Computed values

| Compound | Symmetry | Method | Remark | Result |
|---|---|---|---|---|
| CsCdAs (cesium cadmium arsenide) | No. 12 | DFT (PBEsol) | - | θD from elastic constants 130.4 K |
| LiPd2In intermetallic | No. 225 | PET-OMAD-S (machine-learned potential) | without LO-TO splitting | highest phonon wavenumber at q = 0 (without LO–TO splitting) 356 cm⁻¹ |
| RhPSe | No. 198 | HSEsol+SOC | - | lowest optical-branch frequency at the BZ center (negative for an imaginary mode) 151.4 cm⁻¹ |
| LiFeO6Cl | No. 149 | TM | - | total magnetic moment per atom 0.22 μB per atom |